Computed values

L10 VPt was studied in OFR2, where its mean density of states in a window of roughly ±0.2 eV centred on EF equals 0.662 states/eV per atom and its average band velocity magnitude at EF equals 4.668 10⁵ m/s.
Mg4GaSn (P4/mmm) was studied in DFT-LDA, where its cell volume per atom equals 24 Å³/atom.